We ran r2SCAN+rVV10 on hexagonal 4H-SiC(11-20), initially bare, with H adsorbed at 11.2 per nm² (1.07 nm² cell) (remark: this method missed its lab check on level shifts) and found that its E_vac(modified) − E_vac(unmodified), each relative to the potential deep in the slab is -0.79 eV.